{"compound": "Ba4Zr3O10", "space_group": "I4/mmm", "method": "DD-RSH-CAM", "computed widest DOS gap near the Fermi level E_F [eV]": 5.957, "computed HOMO-LUMO gap [eV]": 5.957}